First-principles data

Task: estimate the DFT-PBEsol result for GaAlPAs in Pmm2 (-0.5% biaxial strain in the (001) plane).
Answer: energy relative to the unstrained cell 0.452 meV/atom and mean in-plane stress, positive in tension -0.622 GPa

Task: estimate the PET-OMat-S (machine-learned potential) result for InC6 in P6/mmm.
Answer: lowest optical phonon at the zone centre (negative if imaginary) -93.85 cm⁻¹

Task: estimate the DFT-PBE result for trigonal C2HfSi in No. 156.
Answer: lattice constant a 3.314 Å, lattice constant c 16.70 Å, density 7.228 g/cm³, mean distance to the nearest neighbour 1.997 Å, shortest distance from Si to its first shell of neighbours 1.887 Å and longest distance from Si to its first shell of neighbours 2.007 Å

Q: What does DFT (LDA) give for Nb4SSe7 in P3m1 (-3% biaxial strain in the (0001) plane) (remark: doubtful)?
A: The density of states within about 0.4 eV of the Fermi level is 0.680 states/eV per atom.